Calculated properties

Si(100)-(2×1) with H-Si-Si-H surface dimers (one H per dimer atom), reaction B2H6 → B2H5* + H* (opening one of the surface's Si-Si bonds), 1.18 nm² cell, gas at 10 Pa / transition-state theory on HSE06-D3(BJ)//r2SCAN+rVV10 (remark: r2SCAN+rVV10 missed its lab check on sticking probabilities; a lower path may exist; with estimated vibrations) / log k (base 10, k in s⁻¹) for the surface reaction from the adsorbed state at 250 °C -16.2
amorphous SiO2 surface with an OH density of 4.1 nm⁻², reaction O-[C5H13O2Si]* + Hf(NMe2)4 → O-Hf(NMe2)3* + [C5H13O2Si]NMe2 (Hf(NMe2)4 = tetrakis(dimethylamido)hafnium) at a full inhibitor layer of trimethoxy(propyl)silane (bound by Si(nPr)(OMe)3 + H* → SiC5H13O2* + CH4O; 2.8 per nm²), less one molecule per cell,, 1.45 nm² cell, gas at 10 Pa / transition-state theory on HSE06-D3(BJ)//r2SCAN+rVV10 (remark: not checked against measurements; an unconfirmed saddle; one patch of a glass that a learned potential made; the slab has a lower form; with estimated vibrations) / log k (base 10, k in s⁻¹) for the surface reaction from the adsorbed state at 250 °C -11.6
amorphous Al2O3 surface with an OH density of 7.2 nm⁻², reaction PCl3 → PCl2* + Cl*, 1.11 nm² cell, gas at 10 Pa / transition-state theory on rev-vdW-DF2//r2SCAN+rVV10 (remark: this method missed its lab check on sticking probabilities; a lower path may exist; includes a surface proton's move; one patch of a glass that a learned potential made; the slab has a lower form; with estimated vibrations) / log k (base 10, k in s⁻¹) for the surface reaction from the adsorbed state at 250 °C 2.7
bare (110) face of molybdenum, reaction [C6H17N2Si]* + Mo(PhEt)2 → [C6H17N2Si]Mo(PhEt)* + PhEt (Mo(PhEt)2 = bis(ethylbenzene)molybdenum) at a full inhibitor layer of bis(dimethylamino)dimethylsilane (bound by SiMe2(NMe2)2 → SiC6H17N2* + ½ H2; 2.0 per nm²), 1.54 nm² cell, gas at 10 Pa / transition-state theory on optB88-vdW//r2SCAN+rVV10 (remark: not checked against measurements; an unconfirmed saddle; with estimated vibrations) / log k (base 10, k in s⁻¹) for the surface reaction from the adsorbed state at 250 °C -9.1
amorphous Ta2O5 surface with an OH density of 4.7 nm⁻², reaction Hf(OiPr)4 → Hf(OiPr)3* + OiPr* (Hf(OiPr)4 = tetraisopropoxohafnium), 1.27 nm² cell, gas at 10 Pa / transition-state theory on ωB97M-V//r2SCAN+rVV10 (remark: r2SCAN+rVV10 missed its lab check on sticking probabilities; crowded by its periodic images; one patch of a glass that a learned potential made; the adsorbed molecule has a nearly broken bond; the saddle may be that of another motion; the slab has a lower form; with estimated vibrations) / log k (base 10, k in s⁻¹) for the surface reaction from the adsorbed state at 250 °C 4.2
bare (110) face of tungsten, reaction [CH3S]* + HfCp(NMe2)3 → NMe2* + [CH3S]Hf(C5H5)(NMe2)2 (HfCp(NMe2)3 = (cyclopentadienyl)tris(dimethylamido)hafnium) at a full inhibitor layer of methanethiol (bound by MeSH → CH3S* + ½ H2; 8.1 per nm²), less one molecule per cell,, 1.48 nm² cell, gas at 10 Pa / transition-state theory on rev-vdW-DF2//r2SCAN+rVV10 (remark: not checked against measurements; from a constrained structure, not a true saddle; its electronic state is in doubt; the reference layer relaxed to a lower form; with estimated vibrations) / log k (base 10, k in s⁻¹) for the surface reaction from the adsorbed state at 250 °C -42.1
amorphous Si3N4 with surface densities of 4.3 NH2 and 4.3 NH per nm², reaction [C3H4F3S]* + MoO2Cl2 → Cl* + [C3H4F3S]MoO2Cl at a full inhibitor layer of CF3C2H4SH (bound by CF3C2H4SH + NH2* → C3H4SF3* + NH3; 3.4 per nm²), less one molecule per cell,, 1.16 nm² cell, gas at 10 Pa / transition-state theory on optB88-vdW//r2SCAN+rVV10 (remark: not checked against measurements; a higher saddle may lie on the way; a lower path may exist; an unconfirmed saddle; its edge-sharing tetrahedra may be unusually reactive; one patch of a glass that a learned potential made; the reference layer relaxed to a lower form; the slab has a lower form; with estimated vibrations) / log k (base 10, k in s⁻¹) for the surface reaction from the adsorbed state at 400 °C 0.6
amorphous Si2N2O with 1.7 NH2, 3.4 OH and 3.4 NH per nm², reaction N-H* + MoCl5 → N-MoCl4* + HCl at a full inhibitor layer of (dimethylamino)trimethylsilane (bound by SiMe3(NMe2) + H* → SiC3H9* + C2H7N; 2.5 per nm²), less one molecule per cell,, 1.18 nm² cell, gas at 10 Pa / transition-state theory on rev-vdW-DF2//r2SCAN+rVV10 (remark: not checked against measurements; its edge-sharing tetrahedra may be unusually reactive; one patch of a glass that a learned potential made; the slab has a lower form; with estimated vibrations) / log k (base 10, k in s⁻¹) for the surface reaction from the adsorbed state at 400 °C 4.3